DFT results

Within vdW-DF3-opt2, Cs2LiRhCl6 (space group P-3m1, No. 164) is found to have an E_form of -1.69 eV atom⁻¹. PbSn3SeS3 (space group Amm2, No. 38) was studied in SOGGA11, where its E_form equals -0.38 eV atom⁻¹. V2Sn (space group I4/mmm) was studied in r²SCAN, where its E_form equals -0.09 eV atom⁻¹. Ir2B3 (space group P63/mmc, No. 194) was studied in DFT-LDA, where its E_form equals -0.14 eV atom⁻¹. Within r²SCAN, TiV2Si6 (space group C222, No. 21) is found to have an E_form of -0.48 eV atom⁻¹. Within PBEsol+D3(BJ), ordered Ga0.5Al0.5P (space group I-42d, No. 122) (remark: doubtful: it includes the strain energy of another functional's geometry) is found to have an E_form of -0.43 eV atom⁻¹. Ba2Al4Si3Ge (space group P-4m2, No. 115) was studied in r²SCAN, where its E_form equals -0.29 eV atom⁻¹. Within r²SCAN, ScPd2Ag (space group P4/mmm, No. 123) is found to have an E_form of -0.70 eV atom⁻¹. Within r²SCAN, Al2B3As3Sb2 (space group Imm2, No. 44) is found to have an E_form of 0.10 eV atom⁻¹. Y4Zr (space group I4/m) was studied in BEEF-vdW, where its E_form equals 0.09 eV atom⁻¹. Al8NP7 (space group P-4m2, No. 115) was studied in DFT-LDA (remark: doubtful: it includes the strain energy of another functional's geometry), where its E_form equals -0.66 eV atom⁻¹. Within r2SCAN+D3(BJ), SrAlInSnO6 (space group R3, No. 146) is found to have an E_form of -2.48 eV atom⁻¹. Within r²SCAN, Mo2WMn6Pt3 (space group C2/m, No. 12) (remark: doubtful: it includes the strain energy of another functional's geometry) is found to have an E_form of -0.07 eV atom⁻¹. La3C2 (space group P-3m1, No. 164) was studied in MACE-MPA-0 (machine-learned potential), where its E_form equals -0.10 eV atom⁻¹. YHf2 (space group R-3m, No. 166) was studied in MACE-MPA-0 (machine-learned potential), where its E_form equals 0.11 eV atom⁻¹. Within AM05, In2Ga4AlSb7 (space group Imm2) (remark: doubtful: it includes the strain energy of another functional's geometry) is found to have an E_form of -0.10 eV atom⁻¹. LaYMn2Os2P4 (space group C222) was studied in SCAN (remark: doubtful: it includes the strain energy of another functional's geometry), where its E_form equals -0.82 eV atom⁻¹. Within GGA-PBEsol, RhCu2 (space group C2/m, No. 12) is found to have an E_form of 0.10 eV atom⁻¹. InPtPd2 (space group P4/mmm, No. 123) was studied in DFT-LDA, where its E_form equals -0.44 eV atom⁻¹. Within PET-OMAD-S (machine-learned potential), K4Na3LiS2Se2 (space group Fmm2, No. 42) is found to have an E_form of -1.11 eV atom⁻¹. InBiO4 (space group P2/c, No. 13) was studied in MACE-MPA-0 (machine-learned potential), where its E_form equals -1.29 eV atom⁻¹. Hf2ZrCo3Zn3In3 (space group Imm2, No. 44) was studied in HSE, where its E_form equals -0.03 eV atom⁻¹. As measured, MgGeO3 (phase not stated) has a formation enthalpy of -1208.3 kJ/mol (298 K). Within GGA-PBEsol, MgGeO3 (space group C2/m, No. 12) is found to have an E_form of -2.25 eV atom⁻¹. Within r²SCAN, SrGa2Ge2 (space group P-3m1, No. 164) is found to have an E_form of -0.39 eV atom⁻¹. Pd5AlGe (space group P4/mmm, No. 123) was studied in vdW-DF3-opt2 (remark: doubtful: it includes the strain energy of another functional's geometry), where its E_form equals -0.57 eV atom⁻¹. Within PET-OMat-S (machine-learned potential), In5N2P2Sb (space group R3m, No. 160) is found to have an E_form of 0.11 eV atom⁻¹. Within GGA-PBEsol, Sc6Co2Ni3Pt (space group I4mm, No. 107) is found to have an E_form of -0.58 eV atom⁻¹. NaAlS2 (space group I-4m2) was studied in WC (remark: doubtful: it includes the strain energy of another functional's geometry), where its E_form equals -1.17 eV atom⁻¹. Sc2RuZn2 (space group I4/mmm, No. 139) was studied in HSE, where its E_form equals -0.54 eV atom⁻¹. Within r2SCAN+rVV10, Ge4SSeTe2 (space group R-3m, No. 166) is found to have an E_form of -0.09 eV atom⁻¹. Within DFT-LDA, V3PdCu (space group I4mm, No. 107) is found to have an E_form of -0.11 eV atom⁻¹. ordered CdSe0.8Te0.2 (space group I4/mmm, No. 139) was studied in DFT-LDA (remark: doubtful: it includes the strain energy of another functional's geometry), where its E_form equals -0.38 eV atom⁻¹.